Calculations on monoclinic zinc sulfide Zn₂₄S₂₃ (Pm, No. 6) with r2SCAN yield a theoretical density of 4.17 g/cm³, a ΔE vs. competing phases of 33 meV/atom and a cohesive energy (E_coh) of 3.13 eV/atom.
Calculations on tetragonal Al₆CaSrLi₂N₈ (P4₂/m, No. 84) with r2SCAN yield a theoretical density of 3.41 g/cm³, a ΔE vs. competing phases of 2 meV/atom and a cohesive energy (E_coh) of 5.10 eV/atom.
Calculations on the (011) monoclinic AuPt₅Ni₂₆Ge₂₉Si₂B surface (Pm, No. 6) with r2SCAN (remark: on the Ge7B side of (011), O next to B, H to Ni and Pt) yield a DFT-r2SCAN energy of side-by-side H₂O dissociation products of -1.52 eV.
Calculations on KGaSi2Te6 (I4/mcm) with PBEsol yield a compression modulus of 12 GPa.
With r²SCANh, we obtain for tetragonal V₁₆PtAg₈Ca₃O₄₈ (P4, No. 75) an average volume per atom of 14.1 Å3/atom.
With r2SCAN, we obtain for rhombohedral sodium titanium tungsten nitride NaTi₂W₂N₅ (R3̄m, No. 166) a compression modulus of 243 GPa.
Calculations on K7SmIrTa7O24 (P1) with r²SCANh yield an average volume per atom of 12.6 Å3/atom.
Calculations on Cu at infinite dilution in orthorhombic hafnium niobium carbide HfNb₂C₃ (Immm, No. 71) with r2SCAN yield a solution energy of Cu relative to its pure element of 2.83 eV, a heat of solution of copper at its solubility limit of 2.83 eV, a Cu solute misfit volume ΔV of 8.6 Å^3 and a heat of solution at saturation minus that from the element of 0.00 eV.
Calculations on cubic zinc manganese molybdenum oxide ZnMnMo₄O₈ (F4̄3m, No. 216) with r²SCAN+U yield an average volume per atom of 12.3 Å3/atom.
With r²SCAN+rVV10, we obtain for the (011̄2) rhombohedral potassium sodium lithium antimonide KNa₃Li₂Sb₂ surface (R3̄m, No. 166) an E_surf of 0.33 J m-2.
Calculations on the (100) orthorhombic sodium silver arsenide Na₂AgAs surface (Pnma, No. 62) with r²SCAN+rVV10 yield an E_surf of 0.46 J m-2.
With r2SCAN, we obtain for tetragonal yttrium nitride Y₆N₇ (P4/mmm, No. 123) a theoretical density of 5.66 g/cm³, a ΔE vs. competing phases of 138 meV/atom, a cohesive energy (E_coh) of 6.15 eV/atom and a density of states at the Fermi level of 0.18 per eV per atom.